Calculations on Li on Si's site in Si2CN4 (space group Aea2) with DD-RSH-CAM yield a distance from the Li atom to its nearest neighbour, N (charge +3) of 1.83 Å, a displacement of the Li atom from the lattice site (charge +3) of 2.85 Å, a distance from the Li atom to its nearest neighbour, N (charge 0) of 1.87 Å, a displacement of the Li atom from the lattice site (charge 0) of 0.16 Å, a distance from the Li atom to its nearest neighbour, N (charge -1) of 1.90 Å and a displacement of the Li atom from the lattice site (charge -1) of 0.18 Å.